DFT results

When LiGaS2 (I-42d) is calculated with PBE, the CBM effective mass is 0.36 mₑ.
We ran r²SCAN on a neutral vacancy in W (Im-3m) (32-atom cell, from the pure elements) and found that its defect formation energy is 3.65 eV. In experiments on W (bcc, Im-3m), the vacancy formation energy is 3.9 eV (quenching).
When the (110) surface of β1-NiZn (P4/mmm) (5.7 Å film) is calculated with r²SCAN, the mean nearest-neighbor separation is 2.440 Å, the z_max − z_min of the slab's atomic positions is 3.957 Å and the shortest interatomic distance d_min is 2.390 Å.
We ran SevenNet-l3i5 (machine-learned potential) on a B3 ZnO(110) slab (8.2 Å film) and found that its specific surface energy is 0.89 J/m^2.
When a neutral S vacancy in a sheet of HfS2 (36-atom cell, S-rich) is calculated with MACE-MPA-0 (machine-learned potential), the defect formation energy is 2.70 eV.
We ran PBE+D3(BJ) on a 2D slab of Sn2TiS4Se2 (Cm) (1 layer) and found that its calculated min. direct gap is 0.641 eV.
When Cr4NbTa (F-43m) is calculated with r²SCAN, the average DOS within approximately ±0.4 eV of the Fermi level is 0.980 states/eV per atom.
When In2PN (P-4m2) is calculated with HSE03, the calculated band gap is 0.00 eV.
When a t-ZrO2(100) slab (9.1 Å film) is calculated with LDA, the calculated min. direct gap is 2.989 eV. In the lab, ZrO2 (tetragonal, P42/nmc) shows a smallest direct gap of 5.87 eV (film, nanostructure, 5 nm layers in Al2O3 nanolaminate, Al2O3 absorption subtracted, optical transmission and reflection).
We ran PBEsol on Cd substituting for Ag in GaAg2Li (Fm-3m) (1 in 16) and found that its substitution energy E_sub is 0.21 eV.
We ran LDA on In substituting for Sn in Sn2TiSe6 (P-3m1) (1 in 8) (remark: doubtful: the moment doesn't fit the electron count, so bands are partly filled on this k-mesh) and found that its net spin magnetic moment per cell is 0.717 Bohr magnetons and its max. atomic spin moment ms is 0.054 Bohr magnetons.
We ran r²SCAN on Na8CdSb3 (Cm) (close pair) (remark: doubtful: it includes the strain energy of another functional's geometry) and found that its energy of the pair relative to the two isolated defects is -0.579 eV.
We ran LDA on a chalcopyrite GaAgS2(110) slab (4.0 Å film) and found that its IP is 6.49 eV.
We ran LDA on InCuNi (P3m1) and found that its formation energy is -0.06 eV/atom.
When Ga2In2As3Sb (Pmm2) is calculated with PET-MAD-S 1.6 (machine-learned potential), the Debye temperature from elastic wave velocities is 258.1 K.
When PbBaS2 (R-3m) is calculated with HSE06@PBE, the calculated band gap is 2.47 eV.
When Sn2HfS5Se (Cm) is calculated with LDA, the calculated band gap is 0.25 eV.
When InAl3P2AsSb (Pmm2) is calculated with PET-MAD-S 1.6+D3(BJ) (machine-learned potential), the incompressibility is 66 GPa.
When NbTiBa2O6 (P4/mmm) is calculated with vdW-DF2, the average DOS within approximately ±0.4 eV of the Fermi level is 0.219 states/eV per atom.
When a Pt2SrBaSb6(110) slab (Amm2) (5.3 Å film) is calculated with MACE-MPA-0 (machine-learned potential), the specific surface energy is 0.24 J/m^2.
When Sn substituting for Al (site 1 of 3) in GaAlSb2 (P3m1) (1 in 12) is calculated with PBEsol, the length of lattice vector a is 4.368 Å, the average distance from the dopant site to its 4 nearest neighbors is 2.828 Å and the lattice volume change on a per-atom basis is 1.510 %.
We ran PBEsol on a B2 CoBe(110) slab (10.9 Å film) and found that its average DOS within approximately ±0.2 eV of the Fermi level is 1.005 states/eV per atom, its DOS spin polarization near EF is -50.89 % and its max. atomic spin moment ms is 0.891 Bohr magnetons.
When a neutral missing N atom (site 2 of 4) in GeSi2N4 (P2_1/m) (28-atom cell) is calculated with LDA, the mean radial displacement of the defect's first coordination shell (positive outward) is -0.113 Å and the maximum change in position of a host atom is 0.338 Å.
We ran PBEsol on a neutral missing Co atom in Sn2Co (I4/mcm) (24-atom cell, Sn-rich) and found that its defect formation energy is 0.23 eV.